DFT results

DFT (r2SCAN) gives N on O's site next to Ta on Hf's site in HfZrO4 in Pc (an ordered alloy, in its lowest form at each charge) (remark: not checked against measurements) a relaxation volume (charge 0) of -1.5 Å³, a slope of the formation energy with tensile biaxial strain in the (001) plane (charge 0) of 35 meV/% and a slope of the formation energy with tensile strain under uniaxial stress along [100] (charge 0) of 9 meV/%.
hybrid DFT (HSE06) predicts that a chromium-on-aluminum substitution in rhombohedral LaAlO3 (ground-state structure at each charge state q) (remark: rough, as the host's stress is far from linear; not checked against measurements) has a relaxation volume (charge 0) of 4.4 Å³.